DFT results

Crystal & Space group & System & Method & Remark & Result \\
\hline
am-InGaZnO4 & - & O atom (neighbours Ga at 1.91 Å (which has 4 O), Ga at 1.96 Å (5 O), Ga at 1.97 Å (3 O), In at 2.47 Å (6 O); 3.25 Å from the defect) at an O vacancy (charge 0; the missing O was bonded to 1 Ga and 3 Zn; nearest metals Ga at 1.5 Å, Zn at 1.5 Å, Zn at 2.6 Å, Zn at 2.7 Å and Ga at 3.6 Å), convolved with a 1 eV broadening function, energies calibrated on the observed peak of ZnO & r²SCAN with a full core hole & not checked against measurements; a learned potential made the glass & O K-edge XANES peak height (absolute cross section, peak 1 of 3) 1.08 Mb; O K-edge absorption cross section at the 2nd of 3 peaks 0.91 Mb; peak absorption cross section σ_peak at the oxygen K edge (3rd peak out of 3) 0.88 Mb \\
monoclinic hafnium oxide & P21/c, No. 14 & lithium-for-hafnium substitution (Li_Hf), defects of charge -3 at 1×10²⁰ cm⁻³, no scattering by free electrons or holes, mean over crystal directions & HSE06 (partly with r²SCAN force constants) + T-matrix and Boltzmann transport & the same calculation in r2SCAN missed its lab check on dopants that give free carriers; the defect's scattering is probably a little low; the host's anharmonic force constants fit less well than usual; rough, as an atom is too loosely held to be harmonic & phonon thermal conductivity at room temperature with mean free paths limited to 20 nm by boundary scattering 4.31 W/(m·K); phonon thermal conductivity at room temperature with mean free paths limited to 100 nm by boundary scattering 6.07 W/(m·K); phonon thermal conductivity at room temperature with mean free paths limited to 1000 nm by boundary scattering 8.17 W/(m·K) \\
isolated O⁰–Rb⁰ atom pair & - & vs. Ecm, classical scattering on the repulsive part of V(r), lowest state found & scalar-relativistic r²SCAN & not checked against measurements & σMT(E = 100 eV) 2.62 Å²; σMT(E = 300 eV) 1.59 Å²; σMT(E = 1000 eV) 0.756 Å²; σMT(E = 3000 eV) 0.335 Å² \\
pyrrole adsorbed on α-quartz SiO2(0001) with 9.7 geminal silanols per nm² & - & coverage 0.70 per nm², intact & ωB97M-V//r²SCAN+rVV10 & the same calculation in r2SCAN+rVV10 missed its lab check & adsorption energy (negative if bound) -0.48 eV \\